As measured, CaGeO3 (perovskite, Pnma) has a density of 5.17 g/cm³. We ran r2SCAN on CaGeO3 (space group #148) and found that its density ρ is 4.61 g/cm³, its energy above the lowest-energy combination of other phases is 83 meV/atom and its cohesive energy per atom is 5.35 eV per atom.
We ran r2SCAN on DyMg2Rh3 (space group #139) and found that its density ρ is 8.79 g/cm³, its energy above the lowest-energy combination of other phases is 9 meV/atom and its DOS(EF) is 0.43 per eV per atom.
We ran PBEsol on N4ScTi4 (space group #87) and found that its density ρ is 5.04 g/cm³, its energy above the lowest-energy combination of other phases is 22 meV/atom and its DOS(EF) is 0.35 per eV per atom.
When AgCuHgSiTe4 (space group #82) is calculated with r2SCAN, the density ρ is 6.36 g/cm³, the energy above the lowest-energy combination of other phases is 3 meV/atom and the cohesive energy per atom is 2.76 eV per atom.
When Ga10Pt3Ru3 (space group #118) is calculated with r2SCAN, the density ρ is 10.79 g/cm³, the energy above the lowest-energy combination of other phases is 40 meV/atom, the cohesive energy per atom is 4.52 eV per atom and the DOS(EF) is 0.09 per eV per atom.
When TaReSi4 (space group F222) is calculated with HSE06, the density ρ is 9.85 g/cm³ and the energy above the lowest-energy combination of other phases is 156 meV/atom.
When Ba3Zr2O7 (space group I4/mmm) is calculated with r2SCAN, the density ρ is 6.08 g/cm³, the energy above the lowest-energy combination of other phases is -1 meV/atom and the cohesive energy per atom is 6.59 eV per atom.
When AsIrO3ScSr2 (space group #129) is calculated with r2SCAN, the density ρ is 6.83 g/cm³, the energy above the lowest-energy combination of other phases is -25 meV/atom, the cohesive energy per atom is 5.85 eV per atom and the DOS(EF) is 0.15 per eV per atom.